{"compound": "reaction Ru(EtCp)(dmpd)* + O* → Ru(dmpd)* + cyclo[C(CH2CH3)(O)CHCHCHCH]* on Ru(0001) precovered with 7.5 O per nm²", "system": "1.59 nm² cell, dmpd: 2,4-dimethylpentadienyl", "method": "harmonic transition-state theory on RPBE//rev-vdW-DF2", "remark": "the path may rise further; only an estimate, as no saddle converged; may be too fast, as any rise to the separated fragments isn't counted", "log10(k_f/s⁻¹) at 200 °C, per site at unit coverages": -12.9, "log10(k_f/s⁻¹) at 300 °C, per site at unit coverages": -8.2, "log10(k_f/s⁻¹) at 400 °C, per site at unit coverages": -4.9}
{"compound": "dissociation of adsorbed SiH2Cl2 into adsorbed SiHCl2 and H on Mo(321)", "method": "harmonic transition-state theory on optB88-vdW//rev-vdW-DF2", "remark": "the same calculation in rev-vdW-DF2 missed its lab check on barriers; it probably has a faster way to split; the saddle is mainly another motion than the bond's breaking; further bonds break past the saddle", "log10 of the rate constant of the forward reaction in s⁻¹ at 200 °C": 12.3, "log10 of the rate constant of the forward reaction in s⁻¹ at 300 °C": 12.4, "log10 of the rate constant of the forward reaction in s⁻¹ at 400 °C": 12.5, "log₁₀(k_−1/s⁻¹), reverse step, per site with θ = 1 for each reacting adsorbate, T = 300 °C": -10.2, "reactive sticking coefficient at 300 °C (log10)": 0.0}